First-principles data

* a free-standing (010) film of 3 cation layers cut from monoclinic (P21/c) Hf0.5Zr0.5O2, Hf and Zr in alternate planes, bare: HSE06 on r²SCAN+rVV10 geometries (remark: not checked against measurements; it may have no barrier to the lower form; only metastable; the k-mesh can miss a band edge) χ (from bulk CBM, face with higher E_vac) 3.24 eV, electron affinity (EA) based on the bulk conduction band edge, on the side where the vacuum level is lower 2.90 eV
* a free-standing (110) film of 8 cation layers cut from polar orthorhombic (Pca21) HfO2, polar axis c, with 1 × (3 O replaced by 2 N) on each face per 36 Å² cell: one-shot HSE06 on r²SCAN+rVV10 orbitals and geometries (remark: not checked against measurements; the k-mesh can miss a band edge) electron affinity measured from the bulk EC to the mean of the two surface vacuum levels 0.60 eV
* freestanding (100)-oriented tetragonal ZrO₂ (P42/nmc) thin film with a thickness of 16 cation layers, clean slab, indexed to a 3.6 × 3.6 × 5.2 Å bulk cell: r²SCAN+rVV10 (remark: not checked against measurements; the k-mesh can miss a band edge) electron affinity measured from the bulk EC to the mean of the two surface vacuum levels 1.59 eV